DFT results

PBEsol predicts that Mg3ZnSi4As8 (P1) (remark: doubtful) has a direction-averaged optical dielectric constant of 10.82 and a long-wavelength index of refraction (isotropic average) of 3.289.
PBEsol gives MgCd5Se6 (C222) (remark: doubtful) a direction-averaged optical dielectric constant of 7.191 and a long-wavelength index of refraction (isotropic average) of 2.682.
PBEsol predicts that GePtS3Se (C2/m) (remark: doubtful) has a direction-averaged optical dielectric constant of 11.28, an average κ_L at 300 K of 13.05 W/m·K, an average lattice thermal conductivity of the isotopically pure crystal at 300 K of 13.37 W/m·K and a long-wavelength index of refraction (isotropic average) of 3.358.
PBEsol gives mercury zinc sulfide (HgZn3S4) (Cm) (remark: doubtful) a direction-averaged optical dielectric constant of 6.849 and a long-wavelength index of refraction (isotropic average) of 2.617.